First-principles data

Compound & Symmetry & System & Method & Theoretical bandgap energy [eV] \\
\hline
cubic HfIr2Zn (110) surface & Fm-3m & 11.0 Å thick & GGA-PBEsol & 0.00 \\
trigonal Ca2SnTe3 (11-20) surface & P-3m1 & 6.7 Å thick & TASK & 0.85 \\
tetragonal Sc5Pd4Au (110) surface & P4/mmm & 9.2 Å thick & GGA-PBEsol & 0.00 \\
hexagonal Sc6PtTe2 (10-10) surface & P-62m & 13.4 Å thick & HSE & 0.00 \\
orthorhombic Ba3CaMg (001) surface & Cmcm & 6.2 Å thick & HSEsol & 0.00 \\
trigonal Pt3Ag2 & P-3m1 & - & HSE & 0.00 \\
tetragonal Co3Cu (110) surface & P4/mmm & 5.2 Å thick & PBEsol+DMFT & 0.00 \\
Cu2ZrS3 & C2/m & (100) surface, 9.1 Å film & HSE & 1.97 \\
cubic Cs2CeI6 (111) surface & Fm-3m & 13.6 Å thick & HSEsol & 1.90 \\
Ti6Pb2O & P-3m1 & (10-10) surface, 5.1 Å film & r2SCAN+rVV10 & 0.00 \\
Bi4SeTe5 & C2/m & - & LDA & 0.00 \\
monoclinic Li2ScSbS4 & P2/m & - & LDA (VWN) & 0.95 \\